Calculated properties

| Formula | System | Theory | Remark | Energy of reaction for ligand uptake [eV] |
|---|---|---|---|---|
| fluorinated (-111) facet of m-ZrO2 carrying 18.0 F per square nanometre | reaction ZrCl2* + F* + HCl(g) → ZrCl3* + HF(g) at a top Zr atom (originally bonded to 6 F; already out on the surface, 6.4 Å from its lattice site), rebuilt surface structure, A_cell = 1.33 nm² | HSE06-D3(BJ)//r²SCAN+rVV10 | not checked against measurements; the surface has many rebuilt forms, and lower ones may exist; the surface is metastable, as it has a lower form | 0.15 |
| β-ZrF4(-111) | reaction Zr(NMe2)* + F* + Ga(NMe2)3(g) → Zr(NMe2)2* + GaF(NMe2)2(g) at a top Zr atom (originally bonded to 6 F), 1.80 nm² cell | RPBE//r²SCAN+rVV10 | not checked against measurements; a state may be metastable | 1.08 |
| bare MgO(100) | reaction MgCl2* + NMe3(g) → MgCl2(NMe3)* at a top Mg atom (originally bonded to 5 O), 1.41 nm² cell | HSE06-D3(BJ)//r²SCAN+rVV10 | not checked against measurements; a state may be metastable | -0.85 |
| α-AlF3(01-12), 5c site | reaction Al(CH3COO)2* + F* + CH3COOH(g) → Al(CH3COO)3* + HF(g) at a top Al atom (originally bonded to 5 F), cell area 1.92 nm² | RPBE//r²SCAN+rVV10 | not checked against measurements; a state may be metastable | 1.59 |
| (100) surface of β-ZrF4 with one ZrF4 unit added | reaction Zr* + F* + HCOOH(g) → Zr(HCOO)* + HF(g) at the added Zr atom (originally bonded to 6 F), cell area 1.54 nm² | HSE06-D3(BJ)//r²SCAN+rVV10 | not checked against measurements | -0.39 |